DFT results

| Formula | Space group | Case | observed | Theory | Remark | Result |
|---|---|---|---|---|---|---|
| cubic TiZrSrBaO₆ | F4̄3m, no. 216 | neutral native O interstitial (Oᵢ), 30-atom cell, μi = μi(pure element) | - | MACE-MPA-0+D3(BJ) (machine-learned potential) | - | formation energy E_f 3.02 eV |
| rhombohedral Ga₂InAlO₆ | R3, no. 146 | Ga-site Ge (Ge_Ga) (site 1 of 2), substituted fraction x = 1/8 | - | r2SCAN | - | computed maximum bandgap in the neighbourhood of the Fermi energy 3.089 eV; computed HOMO-LUMO energy gap ΔEHL 0.000 eV |
| CaPbMg4S6O24 | P-3 | - | - | PBE | - | heat of formation -1.93 eV atom⁻¹ |
| Pt2GeSi | P4mm | - | - | PBEsol | - | heat of formation -0.53 eV atom⁻¹ |
| 3R-moly disulfide | R3m, no. 160 | sheet, layer number N = 1 | MoS2 (P63/mmc): electron affinity = 4 eV | LDA | - | E_vac − E_CBM 4.40 eV |
| cubic Ag₃Ta(111) surface | Pm3̄m, no. 221 | 7.2 Å thick layer | - | PBE | - | electronic density of states near the Fermi level (within about 0.2 eV) 1.840 states/eV per atom |
| hexagonal cesium cadmium tribromide (CsCdBr₃) | P6₃/mmc, no. 194 | (101̄0) slab, 13.2 Å thick layer | - | PBEsol | - | ionization energy 5.73 eV |
| γ-brass Zn₁₁Co₂ | - | neutral antisite Co on the Zn sublattice (Co_Zn) (site 1 of 3), 26-atom simulation cell | - | PBEsol | doubtful | net spin magnetic moment per cell 2.269 Bohr magnetons |
| tetragonal NbTaN(100) surface | P4/nmm, no. 129 | 7.9 Å thick layer | - | PBEsol | - | E_vac − EF 3.72 eV |
| Al4Hf2C5 | R-3m | neutral C vacancy (next to 6 Hf), 33-atom cell | - | PBE | - | electronic density of states near the Fermi level (within about 0.4 eV) 0.165 states/eV per atom |
| cubic cadmium monoxide (CdO) | Fm3̄m, no. 225 | (110) slab, 5.0 Å thick layer | - | PBEsol | - | E_vac − EF 4.91 eV |
| 2H-SiC | P63mc | P substituting for Si, 1 in 18 | - | PBE | doubtful: it includes the strain energy of another functional's geometry | substitutional energy 2.48 eV |